r²SCAN shifted to the HSE06 gap gives KHf(CO3)(PO4) [P21] a zero-frequency electronic refractive index of 1.59, an optical permittivity ε<sub>opt</sub> of 2.52, a n(589 nm) of 1.60, a long-wavelength birefringence of 0.096, a Δn at 589 nm of 0.101 and a V<sub>d</sub> of 60.
DFT-r2SCAN gives iridium-193 Mössbauer spectra of Zn<sub>3</sub>IrRh<sub>2</sub>Zr<sub>3</sub> [P-62m, no. 189] an isomer shift at Ir nuclei with respect to a metallic Ir absorber of 0.94 mm/s.
DFT-r2SCAN predicts that AlPtSc<sub>2</sub> [Pmm2, no. 25] has a bare conduction-electron plasma energy E<sub>p</sub> of 3.86 eV, a minimum unscreened ħω_p over polarizations of 2.08 eV, a lowest-energy plasmon of 13.48 eV, a solar absorptance of an opaque sample of 46 %, a daylight transmission at 10 nm thickness of 28 % and a hyperbolic spectral bandwidth Δ(ħω) of 0.20 eV.
r²SCAN+rVV10 gives C<sub>2</sub>H<sub>5</sub>Cu<sub>2</sub>N<sub>5</sub>O<sub>5</sub>S [P2<sub>1</sub>/c, no. 14] an electron density-of-states effective mass of 9.6 mₑ, a conduction-band effective DOS at 300 K of 7.5e+20 per cm³, an energy separation to the next conduction band of the same spin of 0.00 eV, a valence-band hole effective mass of 15 mₑ, a hole DOS mass m<sub>dh</sub> of 13 mₑ and a N<sub>V</sub> (300 K) of 1.1e+21 per cm³.
r²SCAN shifted to the HSE06 gap gives V<sub>2</sub>Mg<sub>2</sub>BaO<sub>8</sub> [I4<sub>1</sub>/acd, no. 142] an ordinary refractive index at 589 nm of 2.04 and a n<sub>c</sub>(589 nm) of 2.00.
DFT-r2SCAN gives Pu<sub>2</sub>LiNa<sub>3</sub>O<sub>6</sub> [C2/m, no. 12] an E<sub>f</sub> of -2.61 eV per atom.
DFT-r2SCAN gives Sn<sub>2</sub>AgSr [Cmcm, no. 63] an interband part of Im ε(ω) at a photon energy of 3 eV of 17 and an interband part of Im ε(ω) at a photon energy of 5 eV of 4.4.
DFT-r2SCAN gives Rh<sub>12</sub>La<sub>2</sub>Si<sub>7</sub> [P-6, no. 174] an E<sub>f</sub> of -0.99 eV per atom.
DFT-r2SCAN predicts that Ag6AuZn [Amm2] has a reflectivity at 450 nm of 84 %, a reflectivity at 550 nm of 89 %, a reflectivity at 633 nm of 90 % and a reflectivity at 650 nm of 90 %.
DFT-r2SCAN gives RbNaAgH3 [P21/m] an E<sub>f</sub> of -0.12 eV per atom.
r²SCAN+rVV10 gives Rb4Dy3ScSe8 [R-3m] a volume of 29.3 Å³ per atom.
r²SCAN+rVV10 predicts that Pa<sub>2</sub>OBr<sub>8</sub> [Immm, no. 71] has an electron effective mass along the a axis of 11 mₑ.